First-principles data

compound  symmetry  case  method  remark  result
Sc2TiO5  Cmcm  temperature: 300  Boltzmann equation in r2SCAN+U+rVV10  -  mean lattice thermal conductivity in r2SCAN+U with dispersion forces at 300 K 10.8 W/(m K); lattice thermal conductivity in its worst direction at 300 K by the Boltzmann equation in r2SCAN+U 9.21 W/(m K); ratio of the best direction's lattice thermal conductivity to the worst's at 300 K by the Boltzmann equation in r2SCAN+U 1.31; mean width of the phonons, as a share of their frequency, at 300 K by the Boltzmann equation in r2SCAN+U 2.24 %; share of the lattice thermal conductivity that is tunnelling between modes at 300 K by the Boltzmann equation in r2SCAN+U 6.18 %
Ni₂Mn₃O₈  #186  temperature: 300  Boltzmann equation in r2SCAN+U+rVV10  without scattering by spins  mean lattice thermal conductivity in r2SCAN+U with dispersion forces at 300 K 10.23 W/(m K); lattice thermal conductivity in its worst direction at 300 K by the Boltzmann equation in r2SCAN+U 5.26 W/(m K); ratio of the best direction's lattice thermal conductivity to the worst's at 300 K by the Boltzmann equation in r2SCAN+U 2.42